According to r2SCAN meta-GGA, the yttrium aluminum oxide Y3AlO (R-3m, No. 166) has a density of states within about 0.4 eV of the Fermi level of 0.584 states/eV per atom.